DFT results

Calculations on VSnS3Se (P3m1) with PBE+D3(BJ) yield a formation energy of -0.63 eV/atom.